Crystal; Space group; System; Theory; Remark; Result
Al4CoRu; No. 166; Ge-on-Al substitution (Ge_Al) (4-fold site), with 6.25% germanium; WC; -; N(E) within ~0.4 eV of EF 0.528 states/eV per atom
NiMoSi; No. 216; neutral Mo antisite on the Si site (Mo_Si), simulation box of 24 atoms; PBEsol; doubtful; "N(E) within ~0.4 eV of EF 1.013 states/eV per atom; spin polarization around the Fermi energy 4.13 %; total magnetization of the cell 1.433 Bohr magnetons; largest on-site spin moment 0.124 Bohr magnetons"
Pt2S3Te; No. 156; neutral S antisite on the Te site (S_Te), simulation box of 24 atoms; vdW-DF-C09; -; N(E) within ~0.4 eV of EF 0.229 states/eV per atom
Ta2CN; P3m1; neutral N vacancy, 36-atom cell; r2SCAN+D3(BJ); -; N(E) within ~0.4 eV of EF 0.383 states/eV per atom